{"formula": "TlHCl2", "sg": "I4/mcm", "xc": "r2SCAN+rVV10 shifted to the HSE06 gap", "n(0)": 1.96, "ε_inf": 3.85, "n(589 nm)": 2.02, "zero-frequency electronic birefringence Δn(0)": 0.070, "birefringence at 589 nm": 0.069, "Abbe coefficient": 24}
{"formula": "Cu10 Mg1 O26 P6", "sg": "P-1", "xc": "hybrid DFT (HSE06)", "computed energy band gap [eV]": 3.7}
{"formula": "KNd(SO₄)₂·H₂O", "sg": "P2₁/c", "xc": "DFT (r2SCAN)", "formation energy from the elements [eV/atom]": -2.0}
{"formula": "Ba₂GaF₈ (barium gallium fluoride)", "sg": "P-1", "xc": "DFT (r2SCAN)", "formation energy from the elements [eV/atom]": -3.3}
{"formula": "Na3CaPu2S6", "sg": "C2/m", "xc": "DFT (r2SCAN)", "formation energy from the elements [eV/atom]": -1.9}
{"formula": "PdIrSbO6", "sg": "P-31c", "xc": "DFT (r2SCAN)", "D(E_F) [per eV per atom]": 0.24}
{"formula": "S2 Se3 Te1 Y6", "sg": "C2/m", "xc": "hybrid DFT (HSE06)", "computed E_gap with SO coupling [eV]": 0.00}
{"formula": "C₁₁H₁₂N₂OS", "sg": "P-1", "xc": "r2SCAN+rVV10 shifted to the HSE06 gap", "n(0)": 1.84, "ε_inf": 3.39, "n(589 nm)": 1.90, "zero-frequency electronic birefringence Δn(0)": 0.493, "birefringence at 589 nm": 0.576, "Abbe coefficient": 19}
{"formula": "PrAg2Si2", "sg": "I4/mmm", "xc": "DFT (r2SCAN)", "compression modulus [GPa]": 101}
{"formula": "ordered K₀.₅Na₀.₅AlBr₄", "sg": "R-3", "xc": "hybrid DFT (HSE06)", "computed E_g (direct) [eV]": 5.54, "computed E_gap with SO coupling [eV]": 5.39, "computed smallest direct gap including spin–orbit coupling (SOC) [eV]": 5.39}
{"formula": "Tl₂BiNpO₈ (thallium bismuth neptunium oxide)", "sg": "Cmmm", "xc": "hybrid DFT (HSE06)", "computed energy band gap [eV]": 0.5}
{"formula": "Pd₅AlSi (palladium aluminum silicide)", "sg": "P4/mmm", "xc": "DFT (r2SCAN)", "remark": "metallic, and in good metals electrons carry most of the heat", "Wiedemann–Franz electronic thermal conductivity at room temperature [W m⁻¹ K⁻¹]": 63, "Pugh's ratio B/G": 2.69, "v_l [km/s]": 5.37, "transverse speed of sound [km/s]": 2.68, "average speed of sound [km/s]": 3.00, "Debye temperature θ_D [K]": 364, "minimum lattice thermal conductivity κ_min [W m⁻¹ K⁻¹]": 0.99}
{"formula": "MnWF₆ (manganese tungsten fluoride)", "sg": "R-3", "xc": "r2SCAN+U", "energy above the convex hull [meV per atom]": 0.0, "crystallographic density D_x [g/cm³]": 5.11}
{"formula": "Mg-Ti compound Mg₂Ti", "sg": "P-3m1", "xc": "DFT (r2SCAN)", "average Bader volume per Mg atom [Å³]": 13.9, "average Bader volume per Ti atom [Å³]": 23.4}
{"formula": "Al1 B1 Ba1 O4", "sg": "Cm", "xc": "DFT (r2SCAN)", "band gap pressure coefficient [meV/GPa]": 53.1, "computed band-gap deformation potential dE_g/d ln V [eV]": -5.62, "computed dE_g^dir/d ln V [eV]": -5.35, "incompressibility K [GPa]": 106}
{"formula": "Mn₂PaTaO₈ (manganese protactinium tantalum oxide)", "sg": "Imm2", "xc": "r2SCAN+U shifted to the HSE06 gap", "n(0)": 2.45, "ε_inf": 6.02, "n(589 nm)": 2.90, "zero-frequency electronic birefringence Δn(0)": 0.224, "birefringence at 589 nm": 1.025, "direct absorption edge (α = 1 μm⁻¹) [eV]": 1.91}